DFT results

Q: What does r²SCAN give for In at the Si position (InSi) in Rh$_{3}$Si (I4/mcm, no. 140) (1 in 8)?
A: The lattice parameter a is 5.185 Å, the lattice parameter c is 8.093 Å, the average distance from the impurity site to the 8 nearest atoms is 2.664 Å and the ΔV/V (per-atom volumes) is 2.028 %.

Q: What does HSE06 give for LaGaSbBi (C2221)?
A: The theoretical electronic gap between occupied and empty levels is 0.000 eV.

Q: What does PBEsol give for MgNiO$_{3}$ (Pnma, no. 62)?
A: The mean density of states in a window of roughly ±0.4 eV centred on E$_{F}$ is 0.426 states/eV per atom, the Voigt–Reuss–Hill shear modulus is 96.65 GPa, the Hill-averaged Young's modulus is 248.9 GPa, the ν (Hill average) is 0.288, the longitudinal sound velocity v$_{l}$ (polycrystalline) is 8.097 km s⁻¹ and the polycrystalline shear wave velocity is 4.420 km s⁻¹.

Q: What does PBEsol give for AuClRb$_{2}$ (R$\bar{3}$m, no. 166)?
A: The formation energy is -1.01 eV/atom.

Q: What does DD-PBE0 give for O$_{2}$RbSc (I$\bar{4}$2d, no. 122)?
A: The theoretical largest spacing between adjacent energy levels near the Fermi level is 6.462 eV and the theoretical electronic gap between occupied and empty levels is 6.462 eV.

Task: estimate the HSE12s result for the (010) surface plane of AuBiMgTe$_{3}$ (P2$_{1}$/m, no. 11) (8.8 Å film).
Answer: theoretical E$_{g}$^dir 1.593 eV

Task: estimate the vdW-DF-cx result for Sb substituting for Bi in Cu2BiO4 (C2/c) (1 in 4).
Answer: mean density of states in a window of roughly ±0.4 eV centred on E$_{F}$ 0.489 states/eV per atom, near-E$_{F}$ spin polarization 0.20 %, total spin magnetic moment of the cell 0.124 μ_B and largest on-site spin moment 0.029 μ_B

Task: estimate the HSE06 result for Mg3PdGa2Al3 (P-62m).
Answer: mean density of states in a window of roughly ±0.2 eV centred on E$_{F}$ 0.318 states/eV per atom